First-principles data

When gaseous BiH2(SiMe3) is calculated with PBE0-D3(BJ), the Bi-L bond length (L bound through H) is 1.788 Å, the Bi-L bond length (L bound through Si) is 2.669 Å, the q(Bi) of the central atom, IAO is 0.11 e and the atoms-in-molecules (AIM) charge of the central Bi atom is 0.44 e.
When gaseous BiH2(OiPr) is calculated with PBE0-D3(BJ), the Bi-L bond length (L bound through H) is 1.802 Å, the Bi-L bond length (L bound through O) is 2.062 Å, the q(Bi) of the central atom, IAO is 0.73 e and the atoms-in-molecules (AIM) charge of the central Bi atom is 1.20 e.
When gaseous BiH2 (name: bismuth dihydride) is calculated with ωB97X-D3(BJ), the center-to-ligand Bi-H separation is 1.779 Å and the H–Bi–H interatomic angle is 90 °.
We ran PBE0-D3(BJ) on gaseous BiH2(SiH3) and found that its Bi-L bond length (L bound through H) is 1.786 Å, its Bi-L bond length (L bound through Si) is 2.657 Å, its q(Bi) of the central atom, IAO is 0.19 e and its atoms-in-molecules (AIM) charge of the central Bi atom is 0.54 e.